- hydrogenated amorphous silicon, with 10% H (modelled as H12Si108), reaction Si-Si + H2 → Si-H + H-Si of one molecule with one Si-Si bond, at one 2.44 Å bond picked as typical, with the attacked Si bonded to 4 Si, and the leaving Si to 4 Si at angles of 99°, 107° and 132° to the bond, with the molecule beside it, before it reacts: r2SCAN+rVV10 (remark: a learned potential made the glass) net Bader charge of the silicon atom under attack -0.02 e, Bader charge on the leaving Si atom -0.02 e, Bader charge of the molecule's attacking hydrogen -0.06 e, Bader charge on the transferred H atom -0.01 e
- low-k organosilicate glass (SiCOH) with a 1:1 CH3:Si ratio (Si₂₂C₂₂O₃₃H₆₆ supercell), reaction Si-CH3 + H2O → Si-OH + CH4 of one molecule with one Si-CH3 bond, molecule alongside one representative 1.84 Å linkage but not yet reacted, for attack on Si (linked to 3 O, 1 C) with C leaving (linked to 3 H, 1 Si, at 109°/112°/112° to the bond): r2SCAN+rVV10 (remark: the glass is a bond-switching model) net Bader charge of the silicon atom under attack 3.15 e, Bader charge on the leaving C atom -0.79 e, Bader charge on the O atom of the molecule -1.28 e, Bader charge on the transferred H atom 0.63 e
- amorphous hydrogenated silicon carbonitride (a-SiCN:H) containing 39 at.% hydrogen (Si₃₆N₂₂C₂₈H₅₄ model), reaction Si-CH3 + HCl → Si-Cl + CH4 of one molecule with one Si-CH3 bond, at one 1.87 Å bond picked as typical, with the attacked Si bonded to 4 C, and the leaving C to 3 H and 1 Si at angles of 111°, 111° and 112° to the bond, with the molecule beside it, before it reacts: r2SCAN+rVV10 (remark: the glass is a bond-switching model) net Bader charge of the silicon atom under attack 2.82 e, Bader charge on the leaving C atom -0.73 e, Bader charge on the Cl atom of the molecule -0.50 e, Bader charge on the transferred H atom 0.40 e
- organosilicate glass (SiCOH) with two methyl groups to three Si (modelled as Si27C18O45H54), reaction Si-CH3 + HBr → Si-Br + CH4 of one molecule with one Si-CH3 bond, at one 1.84 Å bond picked as typical, with the attacked Si bonded to 3 O and 1 C, and the leaving C to 3 H and 1 Si at angles of 110°, 112° and 112° to the bond, at the transition state: r2SCAN+rVV10 (remark: the glass is a bond-switching model) net Bader charge of the silicon atom under attack 3.15 e, Bader charge on the leaving C atom -0.44 e, Bader charge on the Br atom of the molecule -0.64 e, Bader charge on the transferred H atom 0.08 e
- Si₅₂N₅₆H₁₆ supercell representing Si-rich amorphous SiN:H with 13 at% H, reaction Si-H + H2O → Si-OH + H2 of one molecule with one Si-H bond, at one 1.49 Å bond picked as typical, with the attacked Si bonded to 1 H, 1 N and 2 Si, and the leaving H to 1 Si, at the transition state: r2SCAN+rVV10 (remark: the glass is a bond-switching model) net Bader charge of the silicon atom under attack 1.80 e, Bader charge on the leaving H atom -0.59 e, Bader charge on the O atom of the molecule -1.38 e, Bader charge on the transferred H atom 0.50 e
- amorphous hydrogenated silicon carbonitride (a-SiCN:H) containing 21 at.% hydrogen (Si₄₆N₃₂C₂₆H₂₈ model), reaction Si-C + H2O → Si-OH + H-C of one molecule with one Si-C bond, at one 2.08 Å bond picked as typical, with the attacked Si bonded to 1 H, 1 N and 2 C, and the leaving C to 1 H and 3 Si at angles of 93°, 120° and 138° to the bond, at the transition state: r2SCAN+rVV10 (remark: the glass is a bond-switching model) net Bader charge of the silicon atom under attack 2.78 e, Bader charge on the leaving C atom -1.87 e, Bader charge on the O atom of the molecule -1.41 e, Bader charge on the transferred H atom 0.67 e
- hydrogenated amorphous silicon carbide (SiC:H) with 42% H (modelled as Si40C44H60), reaction Si-CH3 + NH3 → Si-NH2 + CH4 of one molecule with one Si-CH3 bond, at one 1.86 Å bond picked for a low product, with the attacked Si bonded to 4 C, and the leaving C to 3 H and 1 Si at angles of 107°, 113° and 114° to the bond, with the molecule beside it, before it reacts: r2SCAN+rVV10 (remark: the glass is a bond-switching model) net Bader charge of the silicon atom under attack 2.76 e, Bader charge on the leaving C atom -0.75 e, Bader charge on the N atom of the molecule -1.15 e, Bader charge on the transferred H atom 0.38 e
- amorphous Si4O5N2, reaction Si-O + HF → Si-F + H-O of one molecule with one Si-O bond, at one 1.64 Å bond picked for a low transition state, with the attacked Si bonded to 3 O and 1 N, and the leaving O to 2 Si at an angle of 125° to the bond, in the product: r2SCAN+rVV10 (remark: a learned potential made the glass; the attacked bond doesn't fully break) net Bader charge of the silicon atom under attack 3.24 e, Bader charge on the leaving O atom -1.52 e, Bader charge on the F atom of the molecule -0.86 e, Bader charge on the transferred H atom 0.69 e
- amorphous silicon nitride with 20 at.% incorporated H (SiN:H, simulated as Si₄₄N₆₂H₂₆), reaction Si-H + CH3OH → Si-OCH3 + H2 of one molecule with one Si-H bond, at one 1.47 Å bond picked as typical, with the attacked Si bonded to H at 1.47, N at 1.70, N at 1.73 and N at 1.78 Å, and the leaving H to 1 Si, in the product: r2SCAN+rVV10 (remark: the glass is a bond-switching model) net Bader charge of the silicon atom under attack 3.14 e, Bader charge on the O atom of the molecule -1.44 e
- OSG network (SiCOH) of composition Si₃₂C₁₆O₄₈H₃₂ whose bridging units are 25% CH₂, reaction Si-O + H2O → Si-OH + H-O of one molecule with one Si-O bond, in the pre-reaction complex at one 1.63 Å bond selected for its low-energy transition state, attacked Si coordinated to 3 O and 1 C, leaving O to 2 Si at 138° to that bond: r2SCAN+rVV10 (remark: the glass is a bond-switching model) net Bader charge of the silicon atom under attack 3.14 e, Bader charge on the leaving O atom -1.64 e, Bader charge on the O atom of the molecule -1.24 e, Bader charge on the transferred H atom 0.61 e
- P-doped silica glass (PSG, atomic P/Si = 1/8, Si₃₂P₄O₇₄ supercell), reaction Si-O + NH3 → Si-NH2 + H-O of one molecule with one Si-O bond, after reaction at a typical 1.62 Å bond between the Si under attack (4 O neighbors) and the leaving O (2 Si neighbors, bond angle 131°): r2SCAN+rVV10 (remark: the glass is a bond-switching model) net Bader charge of the silicon atom under attack 3.22 e, Bader charge on the leaving O atom -1.49 e, Bader charge on the N atom of the molecule -1.67 e, Bader charge on the transferred H atom 0.66 e
- amorphous SiO₂ structure of typical density obtained via bond-switching moves, reaction Si-O + HF → Si-F + H-O of one molecule with one Si-O bond, pre-reaction complex at one 1.64 Å bond chosen for a low-energy transition state, attacked Si bonded to 4 O, leaving O bonded to 2 Si, Si–O–Si angle 129°: r2SCAN+rVV10 (remark: the glass is a bond-switching model) net Bader charge of the silicon atom under attack 3.26 e, Bader charge on the leaving O atom -1.63 e, Bader charge on the F atom of the molecule -0.79 e, Bader charge on the transferred H atom 0.75 e